{"compound": "ordered Sn0.75Si1.25GeC", "space_group": "No. 8", "method": "DFT-r2SCAN", "avg. distance from Si to its 2 NNs [Å]": 1.938, "avg. distance from Sn to its 2 NNs [Å]": 2.260}
{"compound": "ordered MnCo2Si0.5Ge0.5", "space_group": "No. 123", "method": "DFT-PBEsol", "calculated energy band gap [eV]": 0.00}